Relaxed structures from a DFT study of these cases:
- a 2-atom Re cluster on monolayer h-BN
- a single Re adatom on monolayer h-BN
- a 3-atom Re cluster on monolayer h-BN
- a 4-atom Re cluster on monolayer h-BN
- a 5-atom Re cluster on monolayer h-BN
- a 6-atom Re cluster on monolayer h-BN

They can include metastable forms and reference structures, such as a clean host or a free molecule. Learned potentials proposed many of the starting structures, and made any amorphous part.

A slab (B25N25Re3, net moment 1 μB), relaxed in r2SCAN+rVV10:
53
Lattice="12.4975 0 0 6.2488 10.8232 0 0 0 18.5" pbc="T T F"
N 3.749 0.695 1.937
N 2.499 2.886 1.943
N 3.749 5.051 1.943
N 6.272 5.064 1.937
N 13.728 5.062 1.947
B 7.498 0 2.043
B 9.998 0 2.049
N 1.25 0.72 2
N 6.248 0.721 2.029
N 11.248 0.721 2.041
B 3.749 2.13 1.987
B 6.26 2.158 2.038
B 8.748 2.165 2.043
B 11.246 2.164 2.029
B 13.735 2.157 2.001
N 4.996 2.888 1.965
N 7.499 2.887 2.028
N 9.998 2.886 2.031
N 12.496 2.886 2.006
B 5.029 4.347 1.988
B 7.506 4.334 1.989
B 9.998 4.329 2.012
B 12.49 4.333 1.986
B 14.97 4.345 1.969
N 8.754 5.052 1.996
N 11.244 5.052 2.001
B 6.258 6.498 1.973
B 8.75 6.495 1.987
B 11.246 6.495 1.996
B 13.741 6.499 1.986
B 16.247 6.509 2.001
N 5 7.216 2
N 7.503 7.219 1.981
N 9.999 7.215 1.99
N 12.495 7.218 2.001
N 14.996 7.217 2.006
B 5 8.66 2.021
B 7.499 8.658 1.993
B 9.998 8.656 1.987
B 12.497 8.659 2.012
B 14.997 8.661 2.029
N 6.248 9.38 2.012
N 8.747 9.375 1.981
N 11.249 9.375 1.996
N 13.747 9.381 2.031
N 16.247 9.38 2.041
B 6.248 10.822 2.021
B 8.749 10.814 1.973
B 11.247 10.814 1.989
N 8.748 0.722 2.056
Re 3.786 3.589 3.835
Re 14.838 4.426 5.915
Re 4.222 3.347 6.003

A slab (B25N25Re3, net moment 1 μB), relaxed in PBEsol:
53
Lattice="12.5185 0 0 6.2592 10.8413 0 0 0 18.5311" pbc="T T F"
N 11.294 5.044 1.63
N 8.759 5.048 1.727
N 10.023 7.236 1.73
B 10.047 4.335 1.778
B 12.537 4.326 1.793
B 8.745 6.515 1.758
B 11.284 6.478 1.779
N 7.503 7.233 1.794
B 11.274 2.164 1.943
N 12.525 2.886 1.882
N 13.778 5.057 1.882
B 6.244 6.502 1.904
B 13.778 6.501 1.944
N 4.998 7.233 1.911
B 7.506 8.687 1.905
B 17.519 8.677 1.919
N 6.25 9.401 1.912
B 10.012 0.001 2.017
B 12.518 0.002 1.965
N 1.25 0.724 2.013
N 11.264 0.724 1.98
B 1.258 2.165 1.98
N 2.509 2.888 2.034
N 10.016 2.889 1.958
B 2.51 4.333 1.979
N 3.753 5.061 2.012
N 6.242 5.076 2.044
B 16.272 6.505 1.964
N 12.521 7.227 1.96
N 15.02 7.229 1.98
B 15.02 8.675 2.017
N 8.74 9.402 2.047
N 16.269 9.399 1.981
N 8.762 0.722 2.104
B 8.76 2.164 2.102
B 5.009 4.344 2.096
B 12.52 8.678 2.103
N 13.771 9.397 2.105
B 8.757 10.837 2.098
B 7.509 0.001 2.171
N 3.753 0.719 2.212
B 3.76 2.166 2.16
N 5.009 2.895 2.21
N 7.522 2.893 2.242
B 7.515 4.374 2.203
B 9.985 8.651 2.207
N 11.271 9.385 2.244
N 6.26 0.722 2.263
B 6.262 2.172 2.262
B 11.264 10.837 2.263
Re 9.01 4.762 3.879
Re 10.392 7.157 3.883
Re 8.514 6.644 4.896

A slab (B25N25Re3, net moment 1 μB), relaxed in rev-vdW-DF2:
53
Lattice="12.5465 0 0 6.2732 10.8656 0 0 0 18.5725" pbc="T T F"
N 11.315 5.057 1.651
B 10.067 4.345 1.795
B 12.563 4.337 1.807
N 8.781 5.062 1.758
B 8.762 6.531 1.755
B 11.309 6.494 1.796
N 7.52 7.248 1.786
N 10.044 7.249 1.762
B 11.299 2.169 1.947
N 12.552 2.893 1.894
N 13.807 5.068 1.894
B 6.259 6.516 1.899
B 13.808 6.516 1.948
N 5.01 7.249 1.913
B 7.523 8.707 1.901
B 17.559 8.696 1.921
N 6.265 9.421 1.914
B 0 0.002 1.971
B 10.035 0.001 2.017
N 1.253 0.725 2.023
N 11.29 0.725 1.984
B 1.26 2.17 1.993
N 2.513 2.895 2.049
N 10.039 2.895 1.959
B 2.515 4.343 1.993
N 3.762 5.072 2.022
N 6.257 5.086 2.042
B 16.309 6.519 1.97
N 12.549 7.244 1.96
N 15.054 7.245 1.983
B 15.054 8.694 2.017
N 8.761 9.422 2.046
N 16.306 9.42 1.983
N 8.782 0.724 2.1
B 8.779 2.169 2.096
B 5.02 4.354 2.101
B 12.549 8.697 2.097
N 13.802 9.418 2.1
B 8.777 10.86 2.104
B 7.527 0.001 2.166
N 3.761 0.721 2.218
B 3.768 2.171 2.171
N 5.02 2.902 2.217
N 7.539 2.898 2.236
B 7.53 4.38 2.204
B 10.009 8.674 2.208
N 11.297 9.408 2.238
N 6.275 0.724 2.26
B 6.276 2.177 2.26
B 11.29 10.862 2.261
Re 9.004 4.778 3.947
Re 10.398 7.193 3.951
Re 8.504 6.675 4.955

A slab (B25N25Re3, net moment 1 μB), relaxed in PBEsol:
53
Lattice="12.5185 0 0 6.2592 10.8413 0 0 0 18.5311" pbc="T T F"
B 2.506 0.002 1.926
B 5.006 0.001 1.939
N 3.756 0.722 1.949
N 7.512 7.23 1.943
N 10.014 7.227 1.945
B 7.52 8.677 1.889
B 10.015 8.673 1.916
B 12.509 8.675 1.919
N 6.281 9.41 1.855
N 8.768 9.398 1.897
N 11.263 9.397 1.915
N 13.753 9.407 1.901
B 0.008 0.005 1.951
B 7.505 0.005 1.979
N 1.255 0.726 1.955
N 6.258 0.725 1.975
N 11.267 0.72 2.043
B 1.254 2.169 2.009
B 3.756 2.167 2.002
B 6.258 2.169 2.018
N 2.503 2.885 2.026
N 5.009 2.885 2.028
N 7.511 2.891 2.046
N 12.518 2.89 2.04
B 7.509 4.338 2.046
B 10.014 4.337 2.041
B 12.519 4.337 2.047
N 8.762 5.06 2.024
N 11.266 5.059 2.027
B 6.27 6.503 2.02
B 8.763 6.504 1.971
B 11.263 6.503 1.979
B 13.758 6.5 2.03
N 5.006 7.24 1.976
N 12.515 7.228 1.966
N 15.015 7.238 2.007
B 5.05 8.679 1.951
B 14.983 8.676 1.97
B 10.016 0.013 2.096
N 8.764 0.72 2.059
B 8.762 2.17 2.06
B 11.267 2.17 2.053
N 10.015 2.89 2.068
B 2.51 4.33 2.076
B 5.002 4.33 2.074
N 3.756 5.03 2.114
N 6.258 5.062 2.061
N 13.77 5.06 2.068
N 16.276 9.38 2.097
B 3.759 6.481 2.223
Re 16.331 7.974 3.87
Re 4.81 7.893 5.945
Re 15.233 7.769 6.13

A slab (B25N25Re3, net moment 1 μB), relaxed in rev-vdW-DF2:
53
Lattice="12.5465 0 0 6.2732 10.8656 0 0 0 18.5725" pbc="T T F"
B 5.056 8.7 1.932
B 7.537 8.696 1.915
B 10.037 8.692 1.942
B 12.537 8.695 1.924
B 15.02 8.697 1.946
N 6.292 9.43 1.878
N 8.787 9.418 1.928
N 11.288 9.418 1.935
N 13.785 9.428 1.903
B 0.007 0.004 1.972
B 2.512 0.001 1.954
B 5.018 0.002 1.963
B 7.524 0.005 1.991
N 1.257 0.726 1.977
N 3.765 0.723 1.973
N 6.273 0.726 1.995
B 1.256 2.173 2.018
B 3.764 2.171 2.012
B 6.273 2.174 2.035
N 2.508 2.891 2.024
N 5.021 2.891 2.036
N 12.546 2.897 2.045
B 2.514 4.339 2.049
B 12.547 4.346 2.041
N 8.781 5.071 2.044
N 11.291 5.071 2.032
N 13.801 5.072 2.038
B 6.285 6.518 2.021
B 8.783 6.519 1.992
B 11.288 6.518 1.986
B 13.788 6.514 1.997
N 7.53 7.246 1.962
N 10.036 7.243 1.966
N 12.543 7.245 1.956
N 5.019 7.258 1.963
N 15.048 7.254 1.962
B 10.039 0.012 2.099
N 8.784 0.722 2.069
N 11.292 0.722 2.057
B 8.782 2.176 2.076
B 11.293 2.175 2.066
N 7.528 2.898 2.062
N 10.037 2.897 2.083
B 5.013 4.339 2.061
B 7.525 4.348 2.06
B 10.036 4.347 2.056
N 3.763 5.042 2.071
N 6.272 5.074 2.062
N 16.313 9.402 2.084
B 3.766 6.494 2.177
Re 16.347 7.929 3.89
Re 15.081 7.47 6.032
Re 4.658 7.621 6

A slab (B25N25Re4, net moment 2 μB), relaxed in r2SCAN+rVV10:
54
Lattice="12.4975 0 0 6.2488 10.8232 0 0 0 18.5" pbc="T T F"
B 13.723 6.48 1.942
B 0.002 0 1.995
B 2.501 0.001 1.975
B 4.999 0.003 1.969
B 7.496 0.004 1.995
B 10.001 0 2.02
N 1.252 0.723 1.98
N 3.75 0.722 1.967
N 6.248 0.724 1.975
N 8.749 0.722 2.028
N 11.25 0.723 2.002
B 1.251 2.163 1.976
B 3.752 2.163 1.969
B 6.25 2.166 1.989
B 8.748 2.164 2.02
B 11.247 2.163 2.002
N 2.5 2.885 1.962
N 5 2.884 1.975
N 7.5 2.886 2.012
N 9.998 2.886 2.014
N 12.497 2.885 1.986
B 2.509 4.322 1.973
B 5.002 4.325 1.995
B 7.498 4.329 2.02
B 9.995 4.327 2.006
B 12.49 4.322 1.983
N 3.753 5.042 1.984
N 13.746 5.046 1.97
N 6.249 5.051 2.028
N 8.748 5.051 2.014
N 11.246 5.05 1.986
B 6.25 6.497 2.021
B 8.746 6.494 2.002
B 11.238 6.492 1.984
N 5.007 7.219 2.039
N 7.501 7.216 2.003
N 9.997 7.215 1.987
N 12.493 7.217 1.971
B 5.003 8.661 2.033
B 7.5 8.66 1.996
B 9.997 8.66 1.976
B 12.495 8.671 1.973
N 6.252 9.382 2.001
N 8.75 9.381 1.98
N 11.246 9.382 1.962
N 13.741 9.387 1.983
N 16.255 9.385 2.038
B 3.768 6.482 2.137
N 14.981 7.207 2.067
B 14.997 8.682 2.138
Re 14.758 7.08 4.263
Re 3.996 6.414 5.575
Re 15.054 8.918 5.571
Re 14.997 7.222 7.023

A slab (B25N25Re4), relaxed in r2SCAN+rVV10:
54
Lattice="12.4975 0 0 6.2488 10.8232 0 0 0 18.5" pbc="T T F"
N 3.739 5.053 1.833
N 6.259 5.053 1.831
B 7.5 4.333 1.905
B 9.999 4.33 1.922
B 12.497 4.329 1.923
B 14.995 4.333 1.906
N 8.751 5.051 1.885
N 11.248 5.051 1.917
N 13.745 5.051 1.887
B 8.752 6.493 1.912
B 11.248 6.494 1.928
B 13.743 6.493 1.913
N 7.503 7.22 1.937
N 9.999 7.217 1.938
N 12.496 7.217 1.938
N 14.992 7.22 1.937
N 1.249 0.721 2.043
N 8.749 0.721 2.042
B 8.75 2.165 1.997
B 11.248 2.166 1.994
B 13.746 2.165 1.998
N 2.5 2.885 1.984
N 7.498 2.885 1.982
N 9.998 2.885 1.963
N 12.497 2.885 1.963
B 6.273 6.478 1.979
B 16.223 6.478 1.98
B 7.501 8.658 2.019
B 9.998 8.658 1.996
B 12.497 8.658 1.996
B 14.994 8.658 2.02
N 8.748 9.38 2.023
N 11.248 9.381 2.027
N 13.747 9.38 2.023
B 9.998 0.002 2.063
B 12.497 0.002 2.063
N 3.748 0.72 2.081
N 6.25 0.72 2.081
N 11.248 0.722 2.05
B 3.735 2.157 2.093
B 6.263 2.158 2.092
B 4.999 4.366 2.095
B 17.496 8.669 2.12
N 6.249 9.379 2.082
N 16.246 9.379 2.083
B 8.745 10.821 2.052
B 11.248 10.82 2.075
B 13.75 10.821 2.052
N 4.999 2.885 2.206
N 4.999 7.206 2.168
Re 5.001 3.751 4.463
Re 5 6.567 4.512
Re 3.522 5.162 5.458
Re 6.481 5.163 5.456

A slab (B25N25Re4, net moment 2 μB), relaxed in r2SCAN+rVV10:
54
Lattice="12.4975 0 0 6.2488 10.8232 0 0 0 18.5" pbc="T T F"
N 8.76 5.061 1.818
N 4.992 2.889 1.907
B 7.522 4.346 1.878
B 10.004 4.33 1.91
N 11.249 5.05 1.933
B 8.753 6.501 1.916
B 11.249 6.494 1.945
N 10 7.217 1.937
B 2.5 0.001 2.006
N 1.25 0.722 2.021
N 3.75 0.721 1.982
N 6.249 0.703 1.991
B 1.249 2.164 1.996
B 3.741 2.162 1.957
B 11.249 2.165 2.019
N 2.497 2.887 1.964
N 7.494 2.901 2.016
N 9.999 2.888 1.985
N 12.497 2.886 1.992
B 4.977 4.325 1.975
B 12.498 4.329 1.97
B 14.993 4.329 1.974
N 6.254 5.043 2.031
N 3.744 5.055 1.974
N 13.746 5.051 1.98
B 13.747 6.493 1.999
B 16.244 6.495 2.035
N 7.499 7.215 1.995
N 12.498 7.213 1.979
N 14.997 7.215 2.037
B 7.5 8.661 2.026
B 9.998 8.659 1.976
B 12.498 8.656 2
N 8.748 9.38 2.001
N 11.248 9.375 1.983
N 13.749 9.376 2.036
B 11.248 10.817 1.983
B 13.745 10.818 2.043
B 0.001 0.001 2.057
B 9.998 0.001 2.083
N 8.747 0.725 2.081
N 11.248 0.723 2.067
B 6.231 2.143 2.072
B 8.761 2.161 2.066
B 6.25 6.506 2.053
N 5.001 7.214 2.071
B 5 8.661 2.079
B 14.998 8.658 2.058
N 6.25 9.38 2.067
N 16.248 9.381 2.082
Re 6.678 3.593 4.047
Re 5.603 2.229 5.587
Re 8.036 3.731 5.869
Re 5.991 4.132 6.664

A slab (B25N25Re4), relaxed in r2SCAN+rVV10:
54
Lattice="12.4975 0 0 6.2488 10.8232 0 0 0 18.5" pbc="T T F"
B 2.501 0.001 1.928
B 4.999 0.001 1.938
N 1.249 0.72 1.938
N 3.749 0.72 1.942
B 10.006 4.327 1.95
N 11.249 5.051 1.929
B 11.248 6.495 1.926
N 10 7.217 1.917
N 12.496 7.217 1.936
B 7.501 8.663 1.946
B 9.999 8.661 1.914
B 12.496 8.661 1.93
N 8.749 9.381 1.914
N 11.248 9.381 1.914
N 13.746 9.382 1.94
B 6.249 10.822 1.944
B 7.497 0.002 1.954
B 9.999 -0.001 1.959
N 6.249 0.72 1.959
N 8.749 0.72 1.968
N 11.248 0.72 1.95
B 1.248 2.161 1.967
B 3.756 2.16 2.029
B 6.238 2.16 2.049
B 8.752 2.16 1.998
B 11.249 2.162 1.953
N 2.496 2.882 2.022
N 10 2.885 1.965
N 12.497 2.885 1.954
B 12.492 4.326 1.957
N 8.76 5.053 1.969
N 13.738 5.052 2
B 8.754 6.499 1.957
B 13.741 6.498 1.987
N 5 7.217 2.05
N 7.504 7.22 1.981
N 14.99 7.222 2.02
B 5 8.66 1.986
B 14.994 8.665 1.974
N 6.25 9.379 1.953
N 16.247 9.379 1.968
N 4.997 2.869 2.111
N 7.503 2.883 2.066
B 7.527 4.323 2.068
B 14.969 4.316 2.09
B 6.26 6.515 2.129
B 16.239 6.519 2.139
N 6.284 5.056 2.243
N 3.714 5.059 2.262
B 4.99 4.3 2.458
Re 6.218 4.801 4.48
Re 3.993 5.042 4.498
Re 5.673 5.88 6.45
Re 4.497 4.063 6.585

A slab (B25N25Re4), relaxed in PBEsol:
54
Lattice="12.5185 0 0 6.2592 10.8413 0 0 0 18.5311" pbc="T T F"
N 10.015 2.89 1.949
N 12.518 2.89 1.95
B 7.513 4.34 1.919
B 10.015 4.337 1.911
B 12.518 4.337 1.911
B 15.02 4.34 1.92
N 3.744 5.06 1.858
N 6.271 5.06 1.858
N 8.766 5.06 1.888
N 11.267 5.06 1.9
N 13.767 5.06 1.888
B 8.767 6.505 1.912
B 11.267 6.505 1.91
B 13.766 6.505 1.912
N 10.017 7.23 1.923
N 12.517 7.23 1.923
N 1.251 0.722 2.035
N 8.764 0.722 2.035
N 11.267 0.723 2.041
B 8.765 2.168 1.992
B 11.267 2.169 1.98
B 13.768 2.168 1.992
N 2.503 2.888 1.994
N 7.512 2.888 1.993
B 6.286 6.486 2.017
B 16.248 6.485 2.017
N 7.518 7.232 1.954
N 15.016 7.232 1.954
B 7.514 8.673 2.024
B 10.015 8.673 1.982
B 12.518 8.673 1.983
B 15.019 8.673 2.024
N 8.763 9.396 2.014
N 11.267 9.397 2.014
N 13.77 9.396 2.015
B 8.76 10.84 2.046
B 13.773 10.84 2.046
B 10.015 0.002 2.058
B 12.518 0.002 2.058
N 3.754 0.721 2.084
N 6.26 0.72 2.084
B 3.741 2.161 2.113
B 6.274 2.16 2.113
B 5.008 4.378 2.146
B 17.526 8.686 2.142
N 6.26 9.396 2.09
N 16.273 9.396 2.09
B 11.266 10.839 2.073
N 5.007 2.887 2.239
N 5.007 7.22 2.194
Re 5.008 3.759 4.437
Re 5.008 6.562 4.451
Re 3.526 5.172 5.415
Re 6.49 5.173 5.415

A slab (B25N25Re4), relaxed in rev-vdW-DF2:
54
Lattice="12.5465 0 0 6.2732 10.8656 0 0 0 18.5725" pbc="T T F"
N 3.753 5.073 1.845
N 6.284 5.073 1.844
B 7.53 4.35 1.912
B 10.038 4.346 1.93
B 12.546 4.347 1.931
B 15.054 4.35 1.913
N 8.786 5.071 1.893
N 11.292 5.071 1.925
N 13.798 5.072 1.894
B 8.787 6.519 1.918
B 11.292 6.519 1.935
B 13.797 6.519 1.919
N 7.533 7.248 1.945
N 10.039 7.245 1.944
N 12.545 7.245 1.945
N 15.051 7.248 1.946
B 8.784 2.173 2.005
B 11.292 2.174 2.003
B 13.799 2.173 2.005
N 2.509 2.896 1.991
N 7.528 2.895 1.99
N 10.037 2.897 1.971
N 12.546 2.897 1.971
B 6.297 6.503 1.988
B 16.287 6.503 1.989
B 7.53 8.692 2.027
B 10.037 8.692 2.003
B 12.546 8.692 2.003
B 15.053 8.692 2.027
N 8.782 9.416 2.031
N 11.292 9.417 2.034
N 13.802 9.417 2.031
B 10.038 0.002 2.071
B 12.546 0.002 2.071
N 1.254 0.724 2.051
N 3.762 0.723 2.089
N 6.274 0.722 2.089
N 8.783 0.724 2.05
N 11.292 0.725 2.059
B 3.75 2.166 2.101
B 6.287 2.166 2.1
B 5.019 4.383 2.107
B 17.565 8.704 2.128
N 6.274 9.417 2.09
N 16.31 9.416 2.091
B 8.779 10.864 2.06
B 11.292 10.863 2.083
B 13.804 10.864 2.06
N 5.019 2.895 2.211
N 5.019 7.235 2.169
Re 5.02 3.764 4.479
Re 5.02 6.59 4.523
Re 3.524 5.181 5.461
Re 6.517 5.182 5.46

A slab (B25N25Re4, net moment 2 μB), relaxed in PBEsol:
54
Lattice="12.5185 0 0 6.2592 10.8413 0 0 0 18.5311" pbc="T T F"
N 8.776 5.069 1.848
N 4.999 2.892 1.939
B 10.022 4.339 1.921
B 7.537 4.354 1.924
N 11.27 5.059 1.923
B 8.769 6.511 1.923
B 11.269 6.505 1.93
N 10.017 7.23 1.927
B 0 0 2.037
B 2.503 0 1.99
N 1.25 0.722 1.998
N 3.755 0.722 1.982
N 6.258 0.704 2.039
B 3.746 2.165 1.963
B 11.268 2.168 2.012
B 13.768 2.167 1.977
N 2.5 2.892 1.954
N 10.016 2.893 2.001
N 12.518 2.891 1.973
B 4.985 4.33 2.017
B 12.52 4.336 1.953
B 15.018 4.336 1.969
N 3.75 5.063 1.991
N 13.77 5.059 1.962
B 13.77 6.504 1.981
B 16.271 6.506 2.038
N 7.512 7.227 2.001
N 12.52 7.226 1.96
N 15.023 7.227 2.023
B 7.512 8.675 2.014
B 10.015 8.674 1.961
B 12.519 8.671 1.988
B 15.022 8.673 2.046
N 8.762 9.395 1.983
N 11.267 9.392 1.974
N 13.772 9.392 2.031
B 11.267 10.836 1.996
B 10.015 0.001 2.08
N 8.761 0.726 2.1
N 11.266 0.724 2.054
B 6.24 2.147 2.142
B 8.778 2.164 2.097
N 7.508 2.907 2.061
N 6.264 5.052 2.08
B 6.261 6.518 2.075
N 5.009 7.226 2.075
B 17.526 8.675 2.069
N 6.259 9.395 2.051
N 16.274 9.397 2.07
B 13.767 10.837 2.064
Re 6.684 3.609 4.044
Re 5.598 2.235 5.572
Re 8.044 3.708 5.869
Re 6 4.117 6.671

A slab (B25N25Re4, net moment 2 μB), relaxed in rev-vdW-DF2:
54
Lattice="12.5465 0 0 6.2732 10.8656 0 0 0 18.5725" pbc="T T F"
N 8.796 5.08 1.835
N 5.011 2.899 1.906
B 10.045 4.348 1.921
B 7.552 4.364 1.896
N 11.294 5.071 1.943
B 8.788 6.526 1.926
N 10.039 7.246 1.947
B 2.509 0 2.011
N 1.254 0.724 2.027
N 3.763 0.724 1.983
N 6.272 0.708 2
B 1.253 2.172 2.001
B 3.755 2.17 1.953
B 11.293 2.173 2.028
N 2.506 2.897 1.965
N 7.524 2.912 2.038
N 10.038 2.899 1.997
N 12.546 2.897 1.999
B 4.997 4.341 1.98
B 12.547 4.346 1.978
B 15.051 4.345 1.978
N 3.758 5.074 1.98
N 6.277 5.063 2.038
N 13.8 5.071 1.987
B 11.294 6.52 1.954
B 13.801 6.519 2.006
B 16.308 6.52 2.041
N 7.529 7.243 2.003
N 12.548 7.243 1.988
N 15.056 7.243 2.044
B 7.529 8.695 2.034
B 10.037 8.693 1.984
B 12.547 8.691 2.007
N 8.782 9.417 2.008
N 11.291 9.413 1.99
N 13.802 9.414 2.044
B 11.292 10.86 1.988
B 0 0.001 2.064
B 10.037 0.001 2.091
N 8.781 0.727 2.09
N 11.291 0.726 2.075
B 6.255 2.153 2.075
B 8.796 2.169 2.08
B 6.275 6.531 2.059
N 5.02 7.242 2.077
B 5.019 8.694 2.086
B 15.056 8.692 2.066
N 6.274 9.417 2.075
N 16.311 9.418 2.09
B 13.798 10.862 2.051
Re 6.703 3.61 4.069
Re 5.609 2.244 5.608
Re 8.078 3.76 5.89
Re 6.02 4.147 6.705

A slab (B25N25Re5, net moment 1 μB), relaxed in r2SCAN+rVV10:
55
Lattice="12.4975 0 0 6.2488 10.8232 0 0 0 18.5" pbc="T T F"
B 10.001 0.002 1.89
B 12.495 0.002 1.89
N 1.246 0.724 1.906
N 8.752 0.724 1.906
N 11.248 0.723 1.868
B 3.747 2.17 1.947
B 6.251 2.17 1.947
B 8.75 2.165 1.899
B 11.248 2.164 1.889
B 13.745 2.166 1.899
N 2.5 2.886 1.91
N 4.999 2.886 1.927
N 7.498 2.886 1.91
N 9.998 2.883 1.896
N 12.498 2.884 1.896
B 2.502 4.326 1.921
B 4.999 4.33 1.905
B 7.497 4.326 1.921
N 6.248 5.05 1.905
N 3.75 5.05 1.905
B 3.755 6.493 1.917
B 6.244 6.493 1.917
N 4.999 7.216 1.893
B 4.999 8.66 1.888
N 6.245 9.383 1.896
N 16.251 9.383 1.897
B 2.486 0.001 2.008
B 7.512 0.001 2.009
N 3.745 0.727 2.019
N 6.253 0.727 2.019
B 10.004 4.321 1.998
B 12.492 4.321 1.998
N 8.745 5.042 1.97
N 13.751 5.043 1.97
N 7.489 7.217 1.978
N 15.006 7.217 1.979
B 7.49 8.667 1.99
B 15.005 8.667 1.991
B 4.999 0.032 2.074
N 11.248 5.028 2.11
B 8.719 6.476 2.053
B 13.777 6.476 2.054
N 8.724 9.393 2.1
N 13.771 9.393 2.102
N 9.961 7.197 2.274
N 12.534 7.197 2.275
N 11.248 9.405 2.257
B 11.247 6.452 2.428
B 9.959 8.679 2.398
B 12.537 8.68 2.399
Re 11.246 9.187 4.418
Re 10.05 7.153 4.537
Re 12.444 7.155 4.536
Re 10.13 5.737 6.327
Re 12.368 5.739 6.327

A slab (B25N25Re5, net moment 3 μB), relaxed in r2SCAN+rVV10:
55
Lattice="12.4975 0 0 6.2488 10.8232 0 0 0 18.5" pbc="T T F"
B 2.503 0.002 1.878
B 4.998 0 1.892
N 1.254 0.724 1.888
N 3.75 0.722 1.867
N 6.247 0.723 1.913
B 1.252 2.165 1.894
B 3.749 2.163 1.892
B 6.248 2.164 1.916
B 11.251 2.17 1.945
N 2.5 2.883 1.898
N 5 2.884 1.912
N 7.499 2.886 1.939
N 9.998 2.887 1.943
N 12.498 2.885 1.911
B 10 4.33 1.936
B 12.496 4.326 1.942
N 8.749 5.051 1.943
N 11.247 5.05 1.939
B 8.754 6.494 1.946
B 11.244 6.494 1.943
N 9.997 7.216 1.913
B 9.999 8.66 1.895
N 8.752 9.382 1.888
N 11.245 9.382 1.9
B 0.013 0.001 1.972
B 7.488 -0.001 2
B 9.998 0.026 2.039
N 8.743 0.727 2.006
N 11.253 0.726 1.994
B 8.747 2.17 1.958
B 2.5 4.321 1.994
B 4.993 4.321 1.999
B 7.503 4.325 1.958
N 6.251 5.044 2.006
N 13.744 5.04 1.996
B 6.272 6.481 2.041
N 7.505 7.217 1.997
N 12.486 7.218 1.997
B 7.506 8.669 1.973
B 12.491 8.663 1.996
N 6.27 9.392 2.047
N 3.748 5.032 2.084
B 13.714 6.475 2.142
N 13.73 9.389 2.086
N 5.02 7.2 2.198
N 16.244 9.406 2.195
N 14.968 7.198 2.322
B 5.034 8.679 2.34
B 3.753 6.458 2.362
B 14.968 8.68 2.365
Re 4.863 7.272 4.455
Re 16.218 9.234 4.452
Re 14.784 7.089 4.591
Re 16.229 6.591 6.43
Re 15.063 8.587 6.429

A slab (B25N25Re5, net moment 3 μB), relaxed in r2SCAN+rVV10:
55
Lattice="12.4975 0 0 6.2488 10.8232 0 0 0 18.5" pbc="T T F"
N 3.75 0.722 1.942
B 3.749 2.167 1.919
N 2.502 2.887 1.918
N 4.997 2.888 1.912
B 2.5 4.33 1.899
B 4.997 4.331 1.889
N 3.749 5.05 1.865
N 6.247 5.051 1.894
N 13.75 5.052 1.915
B 3.749 6.49 1.871
B 6.248 6.492 1.886
B 8.746 6.497 1.95
B 13.747 6.492 1.908
N 4.999 7.21 1.871
N 7.498 7.215 1.907
N 12.498 7.216 1.933
N 14.996 7.21 1.887
B 7.502 8.653 1.938
B 9.998 8.657 1.946
N 8.749 9.38 1.943
N 1.258 0.723 2.003
N 6.242 0.723 2.002
B 6.244 2.174 1.994
B 13.751 2.175 2.003
B 7.492 4.334 1.993
B 12.505 4.333 2.013
N 8.741 5.059 2.005
N 11.255 5.059 2.022
B 11.25 6.497 1.964
N 9.998 7.217 1.954
B 4.994 8.647 1.95
B 15.004 8.647 1.966
B 12.494 8.654 1.961
N 6.251 9.374 1.975
N 11.247 9.38 1.956
N 13.746 9.373 2.005
N 16.247 9.355 2.021
B 6.271 10.811 2.022
B 8.754 10.822 1.959
B 11.242 10.822 1.962
B 13.725 10.811 2.037
N 7.484 2.896 2.075
N 12.513 2.897 2.093
N 8.725 0.712 2.187
N 11.271 0.712 2.169
B 9.997 4.367 2.152
B 8.715 2.179 2.344
N 9.995 2.918 2.326
B 16.25 10.782 2.326
B 11.28 2.176 2.366
Re 8.879 0.758 4.445
Re 11.152 0.794 4.423
Re 9.991 3.092 4.606
Re 8.856 2.037 6.438
Re 11.165 2.091 6.423

A slab (B25N25Re5, net moment 1 μB), relaxed in r2SCAN+rVV10:
55
Lattice="12.4975 0 0 6.2488 10.8232 0 0 0 18.5" pbc="T T F"
N 3.748 0.722 1.822
B 3.755 2.166 1.83
N 4.996 2.888 1.798
B 4.999 4.332 1.796
N 3.751 5.053 1.81
N 6.243 5.055 1.8
B 3.752 6.493 1.842
B 6.246 6.493 1.826
N 4.999 7.213 1.839
B 4.995 0.001 1.86
N 1.259 0.718 1.94
N 6.239 0.723 1.906
B 6.242 2.173 1.892
N 2.508 2.889 1.907
B 2.508 4.339 1.917
B 7.486 4.335 1.923
B 8.736 6.495 1.942
N 7.496 7.217 1.854
N 14.999 7.214 1.877
B 7.5 8.653 1.889
B 9.996 8.664 1.894
B 12.495 8.662 1.934
N 8.748 9.38 1.862
N 11.246 9.381 1.885
B 8.755 10.82 1.861
B 1.289 2.152 2.043
N 7.474 2.898 1.987
N 8.727 5.064 2.015
N 13.771 5.065 2.035
B 11.25 6.534 2.044
B 13.76 6.497 1.96
N 9.994 7.222 1.965
N 12.502 7.222 1.976
B 4.994 8.646 1.967
B 15.002 8.648 1.973
N 6.252 9.369 1.975
N 13.744 9.372 1.972
B 13.712 10.805 2.032
N 16.245 9.349 2.078
B 6.282 10.796 2.099
N 8.717 0.699 2.221
N 9.991 2.889 2.173
N 11.255 5.088 2.249
N 11.276 0.679 2.339
B 8.69 2.174 2.308
N 12.551 2.883 2.329
B 9.963 4.37 2.319
B 12.547 4.37 2.369
B 16.23 10.764 2.411
B 11.252 2.161 2.458
Re 10.03 2.838 4.284
Re 8.782 0.775 4.389
Re 11.245 4.943 4.429
Re 11.2 0.701 4.517
Re 12.507 2.967 4.529
